Calculations on Pt on a lattice site neighboring Se on a lattice site (PtSi–SeSi) in diamond cubic Si (charge 0, spin 1, about C3v symmetry, nucleus: Si with 3 Si at 2.34 to 2.36 Å and 1 Se at 2.42 Å, 3.92 Å from the atom with the most spin, mean of 3 alike) with r2SCAN on HSE06 geometries (remark: the ground state is unsure; sensitive to the k-mesh; rough, as it's sensitive to the k-mesh; the isotropic part lacks core polarization) yield a ²⁹Si Fermi contact term of -5.39 MHz and an axial spin-dipolar term b of the ²⁹Si A-tensor (A∥ = a_iso + 2b) of -0.85 MHz. Calculations on a Ga substitutional on Si neighboring a S substitutional on C (GaSi–SC) in 4H-SiC (4H polytype, charge 0, spin 1/2, on the hexagonal site of C and the hexagonal site of Si, about C1 symmetry, nucleus: Si with 3 C at 1.84 Å and 1 S at 2.17 Å, 3.62 Å from the atom with the most spin) with HSE06 (remark: may not be the lowest state of this charge; the cell is far too small for this state; sensitive to the k-mesh; the isotropic part lacks core polarization) yield a ²⁹Si Fermi contact term of -11.0 MHz and an axial spin-dipolar term b of the ²⁹Si A-tensor (A∥ = a_iso + 2b) of -7.91 MHz. With r2SCAN on HSE06 geometries, we obtain for a B substitutional on Si neighboring a Zr substitutional on Si (BSi–ZrSi) in alpha-quartz SiO2 (charge 0, spin 1/2, about C1 symmetry, nucleus: Si with 4 O at 1.61 to 1.63 Å, 3.9 Å from the atom with the most spin) (remark: the isotropic part lacks core polarization) a ²⁹Si Fermi contact term of 1.62 MHz and an axial spin-dipolar term b of the ²⁹Si A-tensor (A∥ = a_iso + 2b) of -0.15 MHz. Calculations on a Tc substitutional on Si (TcSi) in β-Si3N4 (charge +2, spin 1/2, about Cs symmetry, nucleus: Si with 4 N at 1.71 to 1.79 Å, 3.16 Å from the atom with the most spin) with PBEsol on HSE06 geometries (remark: the isotropic part lacks core polarization) yield a ²⁹Si Fermi contact term of -12.0 MHz and an axial spin-dipolar term b of the ²⁹Si A-tensor (A∥ = a_iso + 2b) of -1.70 MHz.